First-principles data

r2SCAN+rVV10, from the optical spectrum predicts that NaBiNb$_{2}$S$_{4}$ (R-3m) has a Drude plasma frequency of 3.86 eV.